the aqueous species NiF2(H2O)4⁺ (oct., spin mult. 2) was studied in B3LYP-D4/C-PCM with no outer waters, where its highest harmonic wavenumber equals 3789 cm-1. A H–H defect pair (H_i–H_i) in zinc-blende Si0.5Ge0.5 (an ordered alloy, charge 0, C2v symmetry, local vibrational mode: the 2nd highest of 4, mainly a rattling of the whole H2 molecule) was studied in PBEsol at r2SCAN's lattice, where its harmonic wavenumber (64-site cell, one k-point) equals 719 cm-1. An Ag atom occupying an In lattice site (AgIn) in zinc-blende InP in F-43m was studied in r2SCAN+rVV10 (remark: the spin is unsure), where its unpaired electrons (charge -1) equals 1 and its unpaired electrons (charge -2) equals 0.0. Within PBE0-D3(BJ)//ωB97X-D3(BJ), SiH(CH3)3 + SiH2Cl2 → SiHCl(CH3)2 + SiH2ClCH3 (gas-phase ligand exchange) (remark: not checked against measurements) is found to have a reaction enthalpy at 298 K of -20.8 kJ/mol. Within GGA-PBEsol, a single P adatom on Mo(110) (remark: not checked against measurements) is found to have an adsorption energy from the free atom (negative if bound) of -6.221 eV. Within rev-vdW-DF2, Cl_ad on free-standing puckered single-layer SnSe (remark: its spin or shape changed in this method; such values missed their lab check) is found to have a transition level above valence band (+1/-1) of 0.07 eV, a transition level below conduction band (+1/-1) of 0.94 eV and a transition level relative to the vacuum level (+1/-1) of -4.46 eV. Within scalar-relativistic r2SCAN, a pair of neutral Hf and Ta atoms in vacuum (lowest unrestricted SCF solution located) (remark: spin-contaminated, so the true ground state's may differ) is found to have a net number of unpaired spins (1.8 Å apart) of 1. the ZnCl(a) → Zn(a) + Cl(a) dissociation step on the Ir(111) facet was studied in harmonic transition-state theory on optB88-vdW//rev-vdW-DF2 (remark: the same calculation in rev-vdW-DF2 missed its lab check on barriers), where its log10 of the forward rate constant in s⁻¹ (200 °C) equals 6.7, its log10 of the forward rate constant in s⁻¹ (300 °C) equals 7.6, its log10 of the forward rate constant in s⁻¹ (400 °C) equals 8.3 and its log10 of the backward rate constant in s⁻¹ (300 °C, per site at unit coverages) equals 11.0. An O atom (neighbours Ga at 1.81 Å (which has 3 O), Ga at 1.83 Å (4 O), Zn at 2.24 Å (5 O); 3.34 Å from the defect) at an O vacancy holding one H (charge 0; as H on metal; the missing O was bonded to 1 In and 2 Zn; nearest metals Zn at 1.9 Å, In at 2.4 Å, Zn at 2.9 Å, Ga at 3.1 Å and Ga at 3.4 Å) in low-density a-InGaZnO4 model with ρ = 5.24 g·cm⁻³ was studied in LAK on r2SCAN geometries (remark: not checked against measurements; a learned potential made the glass; the structure isn't a minimum in HSE06; this form is never the stable one in HSE06), where its isotropic ¹⁷O hyperfine coupling equals -36.7 MHz, its principal ¹⁷O hyperfine value (smallest in size) equals -19.3 MHz, its principal ¹⁷O hyperfine value (middle in size) equals -20.0 MHz and its principal ¹⁷O hyperfine value (largest in size) equals -70.8 MHz. Within PBEsol ΔSCF on r2SCAN+rVV10 geometries, an O atom (in Cl3H2Hf2O3; bonded to H and Hf; accepting an H bond from O) of the adsorbed product of the step Hf-O-H* + HfCl4 → Hf-O-HfCl3* + HCl (earlier: HfCl4 binds at O-H and loses Cl as HCl, then H2O replaces the grafted group's Cl with OH, releasing HCl (three times)) on hydroxylated α-cristobalite SiO2(101) (single silanols, 4.9 OH/nm²) (0.61 nm⁻² coverage) (remark: its lab check passed, but had no case like this; the product may have lower forms) is found to have a core-level O 1s binding energy (from the vacuum level of the adsorbate-free surface, calibrated to one measured line) of 538.17 eV and a core-level O 1s binding-energy shift (relative to the substrate's own line) of 0.23 eV. Within r²SCAN, cation-codoped polar orthorhombic HfO2 containing Y (6.25% of cation sites) and Nb (6.25% of cation sites) (film orientation (001), biaxial strain 0%, alloy model: one Hf28Y2Nb2O64 SQS, domain state: single, tensor axes: 1 = long axis, 3 = P direction from the fluorite reference) (remark: not checked against measurements) is found to have an elastic constant C11 of 363 GPa, an elastic constant C22 of 403 GPa, an elastic constant C33 of 396 GPa, an elastic constant C23 of 130 GPa, an elastic constant C13 of 105 GPa and an elastic constant C12 of 138 GPa. Within optB88-vdW//rev-vdW-DF2, the reaction Mo((CH3)3CN)(N(CH3)2)* → Mo((CH3)3CN)* + N(CH3)2* on Si-terminated Mo3Si(110) (remark: the same calculation in rev-vdW-DF2 missed its lab check) is found to have an activation barrier from the adsorbed reactant of 1.03 eV. The ligand transfer F* + AlCl(CH3)2 → Cl* + AlF(CH3)2, which hands Cl to a top Al atom (originally bonded to 5 F) on non-crystalline AlF3 (surface unit cell of 1.39 nm²) was studied in RPBE//r2SCAN+rVV10 (remark: r2SCAN+rVV10 missed its lab check on barriers; a higher saddle may lie on the way; a lower path may exist; one site of one small amorphous model; the barrier may be largely the molecule's release from another site), where its activation barrier (from the adsorbed state) equals 0.86 eV, its transition-state energy (relative to the separated reactants) equals -0.15 eV, its reverse barrier (from the adsorbed products) equals 0.11 eV and its overall barrier (largest rise from any state to a later one, desorption included) equals 1.13 eV. Within ωB97M-V//r2SCAN+rVV10, the reaction Hf(py)* + 4 F* → Hf vacancy + HfF4(py)(g) (py = pyridine) at a top Hf atom (originally bonded to 6 F) on HfF4 (100) (surface unit cell of 1.52 nm²) (remark: not checked against measurements) is found to have a desorption energy of the etch product of 4.43 eV. a layer of adsorbed PF3 on the Si-terminated PtSi(011) slab (axes labelled so that b < a < c) (1.58 nm² surface supercell) was studied in rev-vdW-DF2 (remark: lies above a mixture of thinner and denser layers in rev-vdW-DF2), where its work function (3.2 per nm²) equals 4.82 eV, its mean Bader charge per adsorbate (3.2 per nm²) equals -0.09 e, its work function (3.8 per nm²) equals 5.01 eV, its mean Bader charge per adsorbate (3.8 per nm²) equals -0.11 e, its work function (4.4 per nm²) equals 4.98 eV and its mean Bader charge per adsorbate (4.4 per nm²) equals -0.08 e. Within rev-vdW-DF2//r2SCAN+rVV10, the reaction [C4H9O3P]H* + MoCl5 → [C4H9O3P]MoCl4* + HCl at a full inhibitor layer of butylphosphonic acid (bound by BuPO3H2 → PC4H10O3* + ½ H2; 5.4 per nm²) on clean Cu(111) surface (1.48 nm² surface unit cell) (remark: not checked against measurements; from a constrained structure, not a true saddle) is found to have a transition-state energy (relative to the separated reactants) of 3.06 eV. The reaction Hf(MeCp)2Me(OMe) → C14H19HfO* + H* (by C-H scission; Hf(MeCp)2Me(OMe) = methoxo(methyl)bis(methylcyclopentadienyl)hafnium) at a full inhibitor layer of pyridine (bound by pyridine → C5H4N* + ½ H2; 4.7 per nm²) on clean W(110) surface (lateral cell area 1.48 nm², under 10 Pa of gas) was studied in transition-state theory on r2SCAN+rVV10 (remark: not checked against measurements; the inhibitors move aside, over an unknown barrier; with estimated vibrations), where its Arrhenius activation energy of the reaction from the adsorbed state (250 °C) equals 2.47 eV, its log10 of the prefactor of the reaction from the adsorbed state in s⁻¹ (250 °C) equals 10.7, its log10 of the rate constant of the reaction from the adsorbed state in s⁻¹ (250 °C) equals -13.1 and its log10 of the reaction probability per collision (250 °C) equals -26.1. Within HSE, a C atom (bonded to 4 Si at 1.86 to 1.91 Å; 2.2 Å from the defect's centre; 3.8 Å into the 4H-SiC from the interface at the Si face (0001) of 4H-SiC) at interstitial H (charge -1; 2.5 Å into the 4H-SiC from the interface at the Si face (0001) of 4H-SiC) in a stack of SiO2/4H-SiC structure with polar interfaces (remark: one small model of the interface) is found to have an intrinsic-atomic-orbital (IAO) charge of C (ground state) of -1.06 e. Within GGA-PBEsol, the Σ13 (31-40)[0001] symmetric tilt grain boundary in hcp Hf (remark: not checked against measurements; the work of separation may be too high; may not be converged; the cut leaves faces that lie above the crystal's plain ones; may depend on the cell's size; the boundary is a wide layer) is found to have a work of separation of 3.61 J/m². The reaction N-H* + Hf(NMe2)4 → N-Hf(NMe2)3* + HNMe2 (Hf(NMe2)4 = tetrakis(dimethylamido)hafnium) at a full inhibitor layer of butanoic acid (bound by nPrCOOH + NH2* → C4H7O2* + NH3; 4.3 per nm²), less one molecule per cell, on a-Si3N4 surface bearing 4.3 NH2 groups and 4.3 NH groups per nm² (lateral cell area 1.16 nm², under 10 Pa of gas) was studied in transition-state theory on HSE06-D3(BJ)//r2SCAN+rVV10 (remark: not checked against measurements; an unconfirmed saddle; its edge-sharing tetrahedra may be unusually reactive; one patch of a glass that a learned potential made; the separated products may be too high; the slab has a lower form; with estimated vibrations), where its log10 of the net rate per site in s⁻¹, ignoring competing reactions (150 °C) equals -24.1, its log10 of the net rate per site in s⁻¹, ignoring competing reactions (250 °C) equals -20.8 and its log10 of the net rate per site in s⁻¹, ignoring competing reactions (350 °C) equals -18.5. Within optB88-vdW//rev-vdW-DF2, the splitting of surface-bound RuO into adsorbed ruthenium and oxygen atoms on Al-terminated RuAl(100) (remark: this method puts whole depositions too far uphill) is found to have a reaction energy (each species adsorbed separately) of -0.51 eV. Within B2GP-PLYP-D3(BJ)//ωB97X-D3(BJ), the reaction B(NH3)(g) + e⁻ → B⁻(g) + NH3⁺(g) + e⁻ (remark: not checked against measurements; the neutral has a lower form) is found to have a thermochemical threshold energy at 0 K of 10.34 eV. Within GGA-PBEsol, N-doped Pca2₁ ZrO2 with N substituting on 3.12% of the anion sublattice and compensating O vacancies on 1.56% of O sites ((001) film, biaxial misfit strain -2%, Zr32O61N2 computational cell, one domain, axis 1 longest, P defined relative to fluorite and pointing along axis 3) (remark: not checked against measurements) is found to have an elastic constant C44 of 79 GPa, an elastic constant C55 of 89 GPa and an elastic constant C66 of 127 GPa. Within harmonic transition-state theory on rev-vdW-DF2, splitting of chemisorbed Si3H8 into adsorbed SiH3SiH2SiH2 and a hydrogen adatom on Si-terminated Mo5Si3(110) (remark: this method missed its lab check on barriers; a bond is so stretched that an adsorbate may be little more than its pieces; it probably has a faster way to split; no saddle, as the path falls straight to the products; a reactant or product has no intact minimum; further bonds break past the saddle) is found to have a log10 of the backward rate constant in s⁻¹ (300 °C, per site at unit coverages) of 8.8.